{"compound": "VPt2SSe5", "space_group": "P3m1", "system": "spins ferromagnetic", "method": "DFT-HSE06", "remark": "doubtful: the run may have ended in a false, metastable or unconverged electronic or spin state", "total magnetic moment per atom [Bohr magnetons per atom]": 0.1}
{"compound": "C6H16CoN10O8", "space_group": "#2", "method": "rVV10", "max. atomic spin moment m_s [Bohr magnetons]": 2.602}